Simulation summary

optB86b-vdW gives PbHSI in C2/m a ρ of 5.92 g/cm3 and a formation energy with respect to competing phases of 11 meV/atom. r²SCAN gives orthorhombic LiV3O6 in Pnnm, orthorhombic a ρ of 4.60 g/cm3, a formation energy with respect to competing phases of 93 meV/atom, a cohesive energy of 5.81 eV per atom and a DOS at EF of 0.31 per eV per atom. r²SCAN gives tetragonal AgGaS2 a ρ of 4.66 g/cm3, a formation energy with respect to competing phases of -71 meV/atom and a cohesive energy of 3.54 eV per atom. When AgGaS2 (I-42d) is measured, the density is 4.72 g/cm³ (chalcopyrite, X-ray). r²SCAN predicts that rhombohedral NaLi2Zn3P3 in R3m, rhombohedral has a ρ of 3.45 g/cm3, a formation energy with respect to competing phases of 78 meV/atom and a cohesive energy of 2.63 eV per atom. r2SCAN+U gives monoclinic LiMnFeO3 in Cc, monoclinic a ρ of 3.90 g/cm3. r²SCAN gives rhombohedral K4Cu2Sb3Te8 in R3m, rhombohedral a ρ of 4.93 g/cm3, a formation energy with respect to competing phases of 26 meV/atom, a cohesive energy of 2.73 eV per atom and a DOS at EF of 0.24 per eV per atom. GGA-PBE gives D022 NbPd3 a ρ of 10.97 g/cm3, a formation energy with respect to competing phases of -111 meV/atom, a cohesive energy of 4.97 eV per atom and a DOS at EF of 0.50 per eV per atom. GGA-PBE predicts that monoclinic GeSi2O6 in C2, monoclinic has a ρ of 3.04 g/cm3, a formation energy with respect to competing phases of 20 meV/atom and a cohesive energy of 5.88 eV per atom. r²SCAN predicts that orthorhombic MoAlSi in Fdd2, orthorhombic has a ρ of 5.89 g/cm3, a formation energy with respect to competing phases of 28 meV/atom, a cohesive energy of 5.02 eV per atom and a DOS at EF of 0.54 per eV per atom. r²SCAN gives K2UF6 in P-62m a ρ of 5.19 g/cm3, a formation energy with respect to competing phases of 7 meV/atom and a cohesive energy of 5.05 eV per atom. Experimentally, it has a density of 5.1 g/cm³ (β1, hexagonal, X-ray diffraction). r²SCAN predicts that tetragonal SrMn2N2 in I4/mmm, tetragonal has a ρ of 5.57 g/cm3 and a cohesive energy of 4.21 eV per atom. r2SCAN+rVV10 predicts that orthorhombic KLiHgCl4 in Ama2, orthorhombic has a ρ of 3.49 g/cm3, a formation energy with respect to competing phases of 35 meV/atom and a cohesive energy of 2.83 eV per atom. r²SCAN predicts that CaFe2Cr3O8 in R-3m has a ρ of 4.73 g/cm3, a cohesive energy of 5.41 eV per atom and a DOS at EF of 0.63 per eV per atom. r2SCAN+rVV10 gives orthorhombic ordered Hf0.5Zr0.5I3 in Pmm2, orthorhombic a ρ of 5.64 g/cm3, a formation energy with respect to competing phases of -1 meV/atom and a cohesive energy of 3.73 eV per atom. r²SCAN predicts that NaMn3O6 in P1 has a ρ of 4.36 g/cm3 and a cohesive energy of 4.81 eV per atom. GGA-PBE predicts that cubic RhP2 in Pa-3, cubic has a ρ of 5.92 g/cm3, a formation energy with respect to competing phases of 154 meV/atom, a cohesive energy of 4.76 eV per atom and a DOS at EF of 0.65 per eV per atom. In experiments on RhP2 (arsenopyrite, P21/c), the density is 6.12 g/cm³ (298 K). r2SCAN+rVV10 predicts that orthorhombic PdCl2 in Immm, orthorhombic has a ρ of 4.28 g/cm3, a formation energy with respect to competing phases of 44 meV/atom and a cohesive energy of 3.00 eV per atom. Experimentally, PdCl2 (phase not stated) has a density of 4 g/cm³ (291 K) and a cohesive energy of 2.83 eV per atom (heats of formation). r2SCAN+rVV10 predicts that monoclinic RbAu3Br4 in C2/m, monoclinic has a ρ of 6.89 g/cm3 and a cohesive energy of 2.79 eV per atom. GGA-PBE gives cubic K2PdCl6 in Fm-3m, cubic a ρ of 2.66 g/cm3, a formation energy with respect to competing phases of -92 meV/atom and a cohesive energy of 2.76 eV per atom. r²SCAN predicts that orthorhombic La2ThPt3Ge3 in Amm2, orthorhombic has a ρ of 10.67 g/cm3, a formation energy with respect to competing phases of 18 meV/atom, a cohesive energy of 5.90 eV per atom and a DOS at EF of 0.61 per eV per atom. r²SCAN predicts that hexagonal Ba3Co(CN)3 in P6_3/m, hexagonal has a ρ of 4.43 g/cm3, a formation energy with respect to competing phases of -145 meV/atom and a cohesive energy of 5.54 eV per atom. r2SCAN+rVV10 predicts that MnVO3 in Cc has a ρ of 5.06 g/cm3, a formation energy with respect to competing phases of 41 meV/atom, a cohesive energy of 5.80 eV per atom and a DOS at EF of 0.16 per eV per atom. r2SCAN+rVV10 predicts that tetragonal Ba2CdTe2Cl2 in P-4m2, tetragonal has a ρ of 5.16 g/cm3, a formation energy with respect to competing phases of 47 meV/atom and a cohesive energy of 3.92 eV per atom. r2SCAN+U predicts that rhombohedral Cr2Si4O11 in R3, rhombohedral has a ρ of 2.96 g/cm3 and a formation energy with respect to competing phases of 30 meV/atom. r²SCAN predicts that tetragonal LaZnPO in P4/nmm, tetragonal has a ρ of 5.75 g/cm3 and a cohesive energy of 5.00 eV per atom. r²SCAN predicts that tetragonal YSc4N5 in I4/mmm, tetragonal has a ρ of 4.65 g/cm3, a formation energy with respect to competing phases of 55 meV/atom and a cohesive energy of 6.50 eV per atom. r²SCAN predicts that tetragonal FeNiPd2 in I4/mmm, tetragonal has a ρ of 10.23 g/cm3, a formation energy with respect to competing phases of 56 meV/atom, a cohesive energy of 4.47 eV per atom and a DOS at EF of 1.03 per eV per atom. GGA-PBE predicts that gamma-Ag3SI has a ρ of 6.65 g/cm3, a formation energy with respect to competing phases of 60 meV/atom and a cohesive energy of 2.48 eV per atom. Experimentally, Ag3SI (β, Pm-3m) has a density of 6.86 g/cm³ (single crystal, measured density). GGA-PBE predicts that tetragonal BeB2CN4 in I-4, tetragonal has a ρ of 3.39 g/cm3, a formation energy with respect to competing phases of 126 meV/atom and a cohesive energy of 6.37 eV per atom. r²SCAN gives orthorhombic NiSnAs in Pmn2_1, orthorhombic a ρ of 7.64 g/cm3, a formation energy with respect to competing phases of 30 meV/atom, a cohesive energy of 3.79 eV per atom and a DOS at EF of 0.28 per eV per atom. r²SCAN predicts that NaCaBN2 in Cmcm has a ρ of 2.51 g/cm3, a formation energy with respect to competing phases of -4 meV/atom and a cohesive energy of 4.88 eV per atom. GGA-PBE gives ErFe2B2 in I4/mmm (no spin) a ρ of 8.37 g/cm3 and a DOS at EF of 1.18 per eV per atom.